Calculated properties

Task: estimate the r2SCAN+U shifted to the HSE06 gap result for CdMn2(P2O7)2 [P-1].
Answer: onset of direct absorption at 1 per μm 3.40 eV, computed onset above band gap 0.13 eV, onset of direct absorption at 10 per μm 4.30 eV, direct absorption at 589 nm 0.00 per μm and efficiency of an ideal solar cell 0.5 μm thick by direct absorption 1.4 %

Q: What does r2SCAN+rVV10 shifted to the HSE06 gap give for C₅H₆N₂OSe [P2₁/c]?
A: The onset of direct absorption at 1 per μm is 3.40 eV, the computed onset above band gap is 0.18 eV, the onset of direct absorption at 10 per μm is 3.48 eV, the direct absorption at 589 nm is 0.00 per μm and the efficiency of an ideal solar cell 0.5 μm thick by direct absorption is 1.6 %.

Task: estimate the r2SCAN+U shifted to the HSE06 gap result for Fe2(SeO4)3 [P21/c].
Answer: onset of direct absorption at 1 per μm 3.92 eV, computed onset above band gap 0.07 eV, onset of direct absorption at 10 per μm 4.12 eV, direct absorption at 589 nm 0.00 per μm and efficiency of an ideal solar cell 0.5 μm thick by direct absorption 0.1 %

Q: What does r2SCAN shifted to the HSE06 gap give for AlBiTeO₆ [P3̄1c]?
A: The onset of direct absorption at 1 per μm is 4.07 eV, the computed onset above band gap is 0.30 eV, the onset of direct absorption at 10 per μm is 4.50 eV, the direct absorption at 589 nm is 0.00 per μm and the efficiency of an ideal solar cell 0.5 μm thick by direct absorption is 0.0 %.